We ran PET-MAD-S 1.6 (machine-learned potential) on the (11-20) facet of TaYN2 [P63/mmc] (6.3 Å thin film) and found that its surface energy γ is 2.35 J/m^2.
When the (010) facet of vanadium dioxide (VO2) [Cmcm] (10.4 Å thin film) is calculated with r²SCAN, the surface energy γ is 2.40 J/m^2.